Q: What does transition-state theory on RPBE with PBEsol's prefactor give for an isolated Mn atom adsorbed at the B-type ledge of Pt(111) (triangular microfacet geometry) (remark: the same calculation in r2SCAN+rVV10 missed its lab check on barriers)?
A: The per-path rate constant for adatom hopping on the terrace at 25 °C is 5e+09 s⁻¹, the per-path rate constant for adatom hopping on the terrace at 100 °C is 1.8e+10 s⁻¹ and the per-path rate constant for adatom hopping on the terrace at 250 °C is 7.3e+10 s⁻¹.